We ran TASK on a N dopant on an O site (site 1 of 3) in huntite-type Al₃TmB₄O₁₂ (1 out of 24) and found that its net spin moment of the cell is 5 μB and its largest spin moment on one atom is 1.882 μB.
When Zn₃As₂O₈ (P1̄) is calculated with HSE06, the onset of strong absorption (10 per μm) is 5.590 eV, the reflectance at 589 nm is 8.135 %, the refractive index at 589 nm is 1.798, the extinction coefficient at 589 nm is 0.000, the refractive index at 193 nm is 2.078 and the extinction coefficient at 193 nm is 0.292.
When FeMn₂GeN (I4/mcm) is calculated with PBEsol+DMFT, the largest lasting moment of a d shell in the paramagnet is 0.963 μB and the largest instantaneous moment of a d shell is 2.181 μB.
When a neutral vacancy on the In sublattice in InAgFr₂Cl₆ (Fm3̄m) (40-atom supercell, referenced to the pure elements) is calculated with LDA (remark: doubtful: it includes the strain energy of another functional's geometry), the defect formation energy is 4.5 eV.
When a (101)-oriented MoTa₄ surface (I4/mmm) (film thickness 9.5 Å) is calculated with HSE06, the calculated band gap is 0.0 eV.
When a Ca dopant on an In site (3-fold site) in In₃Se₄ (R3̄m) (1 out of 12) is calculated with r2SCAN+D3(BJ), the lattice constant a is 4.011 Å, the lattice constant c is 38.50 Å, the mean distance from the doped site to its 3 nearest neighbours is 2.809 Å and the change in volume per atom is 1.425 %.
When InZnCsCl₆ (P312) is calculated with GGA-PBEsol (remark: doubtful), the hole mass (harmonic mean over directions) is 2.976 m_e.
We ran HISS on a (112̄0)-oriented CaSrNI surface (R3̄m) (film thickness 7.7 Å) and found that its electron affinity is 1.9 eV.
We ran LDA on the (10-10) surface of Mg3NiIn3Ge2 (P-62m) (6.3 Å film) and found that its work function is 4.4 eV.
When B substituting for Al in Sc3InAl2N6 (Pmmm) (1 in 8) is calculated with HSE06 (remark: doubtful: it includes the strain energy of another functional's geometry), the substitution energy is 2.8 eV.
We ran LDA on a (112̄0)-oriented cesium nickel tribromide surface (P6₃/mmc) (film thickness 14.8 Å) and found that its electron affinity is 4.8 eV.
We ran r2SCAN-L on Cd substituting for Pd in BaCa3Pd (Pm-3m) (1 in 8) and found that its density of states within about 0.4 eV of the Fermi level is 0.923 states/eV per atom.